## Ir3Co [P-6m2]
vdW-DF2 results
mean density of states in a window of roughly ±0.4 eV centred on E_F: 1.255 states/eV per atom
spin polarisation in the vicinity of the Fermi level: -1.03 %
highest spin magnetic moment among all atomic sites: 1.512 μB

## PdGeSe3 [C2/m]
r2SCAN+rVV10 results
average electron effective mass: 0.34 m_e